According to r2SCAN+rVV10, the reaction O-AlEt2* + N2O → O-AlEt(OEt)* + N2 (oxidant's insertion; following O-H* + AlEt3 → O-AlEt2* + C2H6; the grafted Al is bonded to one O and one OH of the surface) on α-cristobalite SiO2(101) slab with 4.9 single Si–OH groups per square nanometer of surface (simulation cell of area 1.63 nm²) (remark: not checked against measurements) has an energy change on reactant adsorption (adsorbed minus separated) of -0.28 eV, an overall reaction energy ΔE (isolated reactants → isolated products) of -3.88 eV, a reaction energy from separated reactants to separated products at the most favorable site found of -3.97 eV, a reaction energy ΔE from non-interacting reactants to adsorbed products, desorption not included of -4.02 eV and a volatile by-product desorption energy of 0.15 eV. At the HSE06 level, near-interfacial nitrogen vacancy in the Si3N4/GaN(1-100) system (1.6-Å depth into GaN relative to interface 2, bonded to 4 Ga atoms) (remark: one site in one model; this method missed its lab check; includes rebonding) shows a position of the vertical +1 → 0 level above the top of the valence band of GaN of 3.64 eV, a lattice relaxation energy following the vertical +1 → 0 transition of 0.74 eV, a position of the vertical 0 → +1 level above the top of the valence band of GaN of 2.03 eV, a lattice relaxation energy following the vertical 0 → +1 transition of 0.87 eV and a ΔQ (+1/0) of 3.9 amu^½ Å. According to harmonic transition-state theory on optB88-vdW//rev-vdW-DF2, the splitting of an AlI adsorbate into aluminum and iodine adatoms on the NiAl(100) face terminated by its aluminum layer (remark: the same calculation in rev-vdW-DF2 missed its lab check on barriers) has a log10 k_f(200 °C) in s⁻¹ of 9.5, a log10 k_f(300 °C) in s⁻¹ of 10.0, a log10 k_f(400 °C) in s⁻¹ of 10.3, a log10 k_b (s⁻¹ per site, unit coverages) at 300 °C of 6.1 and a base-10 logarithm of the reactive sticking coefficient at 300 °C of 0.0. At the transition-state theory on HSE06-D3(BJ)//r2SCAN+rVV10 with a ωB97M-V cluster correction level, the reaction Si-H* + BEt3 → Si-BEt2* + C2H6 (ligand exchange on a hydrogen-ended surface) on hydrogen-passivated Si(100)-2×1 surface with one H bonded to each dimer Si atom (simulation cell of area 1.18 nm²) (remark: not checked against measurements) shows a decadic logarithm of the unimolecular rate constant (s⁻¹) for reaction of the adsorbed complex at 100 °C of -3.2, a decadic logarithm of the unimolecular rate constant (s⁻¹) for reaction of the adsorbed complex at 200 °C of 0.1, a decadic logarithm of the unimolecular rate constant (s⁻¹) for reaction of the adsorbed complex at 300 °C of 2.2 and a decadic logarithm of the unimolecular rate constant (s⁻¹) for reaction of the adsorbed complex at 400 °C of 3.7.